Calculated properties

bare Mo(110), ordered monolayer of the alcohol C12H26O (R-OH → RO* + ½ H2, R = dodecyl), 4.77 molecules per nm², 1 per cell by r2SCAN+rVV10 on rev-vdW-DF2 geometries (remark: this kind of calculation missed its lab check; such changes were mostly too negative) => change in work function on coating -2.22 eV
bare β-Si3N4(10-10), etch step CH3Cl(g) → CH3 (on 1 N) + Cl (on 1 Si), with the surface's N-Si parted (CH3Cl breaking its C-Cl bond), 1.32 nm² cell by rev-vdW-DF2//r2SCAN+rVV10 (remark: not checked against measurements) => activation barrier (from the adsorbed state) 0.50 eV, transition-state energy (relative to the separated reactants) -0.66 eV, reverse barrier 3.38 eV
dissociation of adsorbed SiHCl<sub>3</sub> into adsorbed SiCl<sub>3</sub> and an adsorbed H atom on Si-terminated PtSi(011) (axes b < a < c) by harmonic transition-state theory on r2SCAN+rVV10//rev-vdW-DF2 (remark: the same calculation in rev-vdW-DF2 missed its lab check on barriers) => log10 of the forward rate constant in s⁻¹ (200 °C) 9.6, log10 of the forward rate constant in s⁻¹ (300 °C) 10.0, log10 of the forward rate constant in s⁻¹ (400 °C) 10.3, log10 of the backward rate constant in s⁻¹ (300 °C, per site at unit coverages) -3.6, log10 of the reaction probability per collision from the gas (300 °C) -2.6
MgRh<sub>6</sub>As<sub>4</sub> (P-6m2, hexagonal), r2SCAN structure by PBEsol => product ρλ of resistivity and mean free path (constant mean free path, along a) 20.8 ×10⁻¹⁶ Ω m², product ρλ of resistivity and mean free path (constant mean free path, along c) 20.4 ×10⁻¹⁶ Ω m², product ρλ of resistivity and mean free path (constant mean free path, from the conductivity's mean over directions) 20.7 ×10⁻¹⁶ Ω m²
amorphous InGaZnO4 (cooled at 270 K/ps), H atom (neighbours Ga at 1.79 Å (which has 5 O), In at 1.97 Å (5 O); nearest O at 2.45 and 2.56 Å) at an O vacancy holding one H (charge 0; as H on metal; the missing O was bonded to 2 In and 1 Ga; nearest metals In at 2.0 Å, Zn at 2.2 Å, Zn at 2.6 Å, Zn at 2.7 Å and Ga at 2.9 Å) by LAK on r2SCAN geometries (remark: a learned potential made the glass; it may ionize in a larger cell) => net s spin on the atom (in its PAW sphere) 0.007 electrons
amorphous HfO2 with 6.7 F per nm², C atom (bonded to H and 2 C; one of 5 alike) of intact adsorbed aniline, coverage 0.84 per nm² by PBEsol ΔSCF on r2SCAN+rVV10 geometries (remark: not checked against measurements; one small patch, and a learned potential made the glass; the surface is metastable, as it has a lower form) => core-level C 1s binding-energy shift (relative to C bonded to H and 2 C in gaseous aniline, 1.39 and 1.39 Å from its heavy neighbours) 0.57 eV
methylated amorphous SiO2 (a model of SiOCH), with 2.8 Si-CH3 and 1.4 OH per nm², carrying the product of Ru(chd)(CO)3 → Ru(chd)(CO)2* + CO, reaction Ru(chd)(CO)2* + H2 → RuH(CO)2(chd·H)* (and then RuC8H10O2 leaves to the gas), 1.45 nm² cell, gas at 10 Pa by transition-state theory on rev-vdW-DF2//r2SCAN+rVV10 (remark: not checked against measurements; an upper limit; one patch of a glass that a learned potential made; the slab may have a lower form) => log10 of the net rate per site in s⁻¹, ignoring competing reactions (150 °C) -1.0, log10 of the net rate per site in s⁻¹, ignoring competing reactions (250 °C) -0.3, log10 of the net rate per site in s⁻¹, ignoring competing reactions (350 °C) 0.1, log10 of the net rate per site in s⁻¹, ignoring competing reactions (450 °C) 0.5
a CuInP2S6-type monolayer of CuInP2S6 in its polar form, the polar form is taken with its dipole pointing up, doped by two symmetric gates, carriers at 300 K, atoms held fixed by LDA (remark: not checked against measurements; rough if the carriers fill a light pocket) => Fermi level minus the valence band maximum with 10×10¹³ holes per cm² -97 meV, Fermi level minus the valence band maximum with 3×10¹³ holes per cm² -42 meV, Fermi level minus the valence band maximum with 1×10¹³ holes per cm² -2 meV, Fermi level minus the conduction band minimum with 1×10¹³ electrons per cm² 84 meV, Fermi level minus the conduction band minimum with 3×10¹³ electrons per cm² 226 meV
pristine (111) facet of Rh, ordered monolayer of the thiol C4H10S (R-SH → RS* + ½ H2, R = butyl), 5.36 molecules per nm², 1 per cell by rev-vdW-DF2 (remark: this kind of calculation missed its lab check) => monolayer thickness (from the uncoated surface's top atom to the molecules', not counting H) 7.1 Å
α-Al<sub>2</sub>O<sub>3</sub> (R-3c, rhombohedral), Au interstitial, net spin 0 μB at charge +1 and 1 μB at charge 0, in a metastable form at charge +1 by r²SCAN (remark: one charge is never the lowest (negative U); this method missed its lab check) => transition level above valence band (+1/0) 4.61 eV, transition level below conduction band (+1/0) 2.54 eV
(2×1) Si(100) with F on every dimer atom, one each, etch step (*Ge)2(*SiF)SiF + F2(g) → (*Ge)2SiF2 + *SiF2 (F2 breaking the Si-Si dimer bond; Ge in place of two of the site's Si neighbours), 1.18 nm² cell by r2SCAN+rVV10 (remark: not checked against measurements) => reaction energy (from the separated reactants to the product) -8.57 eV
dissociation of an isolated PH<sub>2</sub>F molecule into PHF and H⁻ upon capture of a free electron by CCSD(T)//ωB97X-D3(BJ) (remark: not checked against measurements) => thermochemical threshold energy at 0 K 2.59 eV
gas-phase dissociative ionization e⁻ + Si(NMe2)(OMe)3 → Si(OMe)3⁺ + NMe2 + 2 e⁻ by ωB97M-V//ωB97X-D3(BJ) (remark: not checked against measurements) => thermochemical threshold energy at 0 K 10.41 eV
the (212) twin boundary in rutile SnO2 by PBEsol (remark: from thin grains and few k-points, so it can be tenths of an eV off; the two grains' band edges are offset, which narrows the gap) => highest occupied level relative to the bulk valence band maximum -0.07 eV, lowest empty level relative to the bulk conduction band minimum 0.00 eV
reaction Ru(dmbd)* + O* → Ru* + CH3C(CH2)C(CH2)(CH3)O* on Ru(0001), dmbd: 2,3-dimethylbutadiene by r2SCAN+rVV10//rev-vdW-DF2 (remark: this method puts whole depositions too far uphill) => reaction energy (each species adsorbed separately) 1.22 eV
amorphous-state GaF<sub>3</sub>, reaction Ga* + F* + Al(CH3)3(g) → Ga(CH3)* + AlF(CH3)2(g) at a top Ga atom (originally bonded to 5 F), 1.39 nm² cell by RPBE//r2SCAN+rVV10 (remark: not checked against measurements; one site of one small amorphous model) => reaction energy of the ligand's uptake -1.75 eV
RhAl (Pm-3m, cubic), Pt substituting for Rh at the (110) antiphase boundary, with a shift of 1/2[1-11], after sliding sideways from the ideal structure by r²SCAN => Bader charge of Pt (on the site nearest the fault plane) -2.36 e, distance from Pt to its nearest atom (on the site nearest the fault plane) 2.567 Å, Bader charge of Pt (far from the fault) -2.41 e, distance from Pt to its nearest atom (far from the fault) 2.616 Å, relaxation volume (far from the fault) 2.2 Å³
H interstitial in 1:4:1 (In:Ga:Zn) amorphous In-Ga-Zn oxide, 174-atom sample no. 3, Fermi level at the conduction band minimum, against ½H2 by HISS (remark: a learned potential made the glass; not checked against measurements) => formation energy at the most stable site (charge +1) 0.10 eV, formation energy at the most stable site (charge -1, counting only the hydride at -1) -0.22 eV
the gas-phase dissociation Zr(SiH3)Cl3 → Zr(SiH3)Cl2 + Cl by PBE0-D3(BJ)//ωB97X-D3(BJ) (remark: not checked against measurements) => bond dissociation energy at 0 K 5.10 eV
HCHO(a) → CH<sub>2</sub>(a) + O(a) on CoSi(100)-Co/Si by harmonic transition-state theory on optB88-vdW//rev-vdW-DF2 (remark: the same calculation in rev-vdW-DF2 missed its lab check on barriers) => log10 of the forward rate constant in s⁻¹ (200 °C) 6.6, log10 of the forward rate constant in s⁻¹ (300 °C) 7.8, log10 of the forward rate constant in s⁻¹ (400 °C) 8.6, log10 of the backward rate constant in s⁻¹ (300 °C, per site at unit coverages) 2.8, log10 of the reaction probability per collision from the gas (300 °C) 0.0
wurtzite GaN with Gd on 33.3% of the cation sites, stress-free, one quasi-random Ga32Gd16N48 cell, single domain by r2SCAN+rVV10 (remark: not checked against measurements) => elastic constant C11 224 GPa, elastic constant C12 123 GPa, elastic constant C13 117 GPa, elastic constant C33 224 GPa, elastic constant C44 56 GPa
lone Au atom on unsupported monolayer 1H-MoS<sub>2</sub> with one S vacancy on the upper face, under 2% in-plane biaxial tension, where it lands from below by r2SCAN+rVV10 (remark: this method missed its lab check) => height above the sheet's mid-plane -3.68 Å
decomposition CH<sub>3</sub>C(C)O* → CH<sub>3</sub>CC* + O* over MnP-structured RhSi (011), Si termination, axes b < a < c by harmonic transition-state theory on r2SCAN+rVV10//rev-vdW-DF2 (remark: the same calculation in rev-vdW-DF2 missed its lab check on barriers) => log10 of the forward rate constant in s⁻¹ (200 °C) -3.4, log10 of the forward rate constant in s⁻¹ (300 °C) -0.4, log10 of the forward rate constant in s⁻¹ (400 °C) 1.8, log10 of the backward rate constant in s⁻¹ (300 °C, per site at unit coverages) 5.5
reaction Ni(tmeda)Cl2* → Ni(CH3N(CH2)CH2CH2N(CH3)CH3)Cl2* + H* on Al/Ni-terminated NiAl(110), tmeda: tetramethylethylenediamine by RPBE//rev-vdW-DF2 (remark: may be bound too weakly, as this method favours another spin; the barrier may be too low, as DFT didn't follow the whole path) => activation barrier from the adsorbed reactant 1.69 eV, energy of the transition state relative to the gas-phase reactant 1.60 eV
hydroxylated monoclinic ZrO<sub>2</sub>(-111) with 4.5 bridging OH nm⁻², reaction O-H* + Ru(EtCp)2 → O-Ru(EtCp)* + EtCpH (Ru(EtCp)2 = bis(ethylcyclopentadienyl)ruthenium) at a full inhibitor layer of trimethoxy(propyl)silane (bound by Si(nPr)(OMe)3 + H* → SiC5H13O2* + CH4O; 2.3 per nm²), less one molecule per cell,, 1.33 nm² cell, gas at 10 Pa by transition-state theory on r2SCAN+rVV10 (remark: not checked against measurements; with estimated vibrations) => Arrhenius activation energy of the reaction from the adsorbed state (250 °C) 2.92 eV, log10 of the prefactor of the reaction from the adsorbed state in s⁻¹ (250 °C) 12.5, log10 of the rate constant of the reaction from the adsorbed state in s⁻¹ (250 °C) -15.6, log10 of the reverse rate constant in s⁻¹ (250 °C) 8.7, log10 of the reaction probability per collision (250 °C) -23.5
an adlayer of atomic Si on Si-terminated NbSi2(10-12), 1.53 nm² cell by r2SCAN+rVV10//rev-vdW-DF2 (remark: not checked against measurements; at best metastable in rev-vdW-DF2) => mean formation energy per adsorbate (15.6 per nm², against SiH4(g) and H2(g)) -0.04 eV
gaseous TiH3⁺, triplet, rearranged, cation of: titanium trihydride by ωB97X-D3(BJ) => Hirshfeld charge on the Ti atom 0.97 e, least positive Hirshfeld charge on one H atom -0.14 e, most positive Hirshfeld charge on one H atom 0.09 e, Hirshfeld spin population on the Ti atom 1.96, lowest Hirshfeld spin population on one H atom -0.01, highest Hirshfeld spin population on one H atom 0.03
the reaction HI* + O* → OH* + I* on Ru/Si-terminated CsCl-type RuSi(110) by r2SCAN+rVV10//rev-vdW-DF2 (remark: not checked against measurements) => reaction energy (each species adsorbed separately) -1.14 eV
a free-standing (010) film of 6 cation layers cut from monoclinic (P21/c) Hf0.5Zr0.5O2, Hf and Zr in alternate planes, with 1 × (O replaced by NH) on each face per 27 Å² cell by LDA on r2SCAN+rVV10 geometries (remark: not checked against measurements) => surface energy (mean of both faces, relative to the crystal and free NH3 and H2O at 0 K) 2.28 J/m2, energy relative to the bulk monoclinic (P21/c) phase and free NH3 and H2O at 0 K 630.3 meV per cation, energy change from the bare film (per O replaced by NH, taking up NH3 and giving off H2O, negative if favorable) 1.051 eV
an extra Mg atom in densified amorphous SiO2, charge 0, mean over cells' lowest sites by r²SCAN (remark: this method missed its lab check; the glass is a bond-switching model) => distance from Mg to its nearest atom 1.85 Å
amorphous Ga-Zn-O with Ga:Zn = 1:2, O atom (bonded to 4 Zn; 3.35 Å from the defect) at an O vacancy holding one H (charge +1; as H on metal; the missing O was bonded to 4 Zn; nearest metals Zn at 1.8 Å, Zn at 2.0 Å, Zn at 2.5 Å, Zn at 3.0 Å and Ga at 3.0 Å) by LAK on r2SCAN geometries (remark: such values missed their lab check; a learned potential made the glass; the sign means little, as η is near 1) => quadrupole coupling C_Q of ¹⁷O 1.83 MHz
polar orthorhombic (Pca21) Hf0.5Zr0.5O2 with La on 6.25% of the cation sites and compensating vacancies on 1.56% of the O sites, (001) film at +3% biaxial strain, one quasi-random Hf15Zr15La2O63 cell, uniform polarization reversal with oxygen crossing the cation planes, through Pbcm by PBEsol (remark: the same calculation in r2SCAN+rVV10 missed its lab check; real films switch at far lower fields) => intrinsic coercive field from the path's steepest slope (forward) 15.4 MV/cm, intrinsic coercive field from the path's steepest slope (backward) 15.2 MV/cm